{"formula": "Nb9O21(PO4)", "sg": "I-4", "case": "(120) surface, ending in O over O, O, O and O", "xc": "DFT (r2SCAN)", "surface formation energy [J/m^2]": 1.1}
{"formula": "Ru2PdGa3", "sg": "Cmmm", "case": "(110) surface, ending in half a plane of Pd over Ga", "xc": "DFT (r2SCAN)", "work function φ [eV]": 4.3}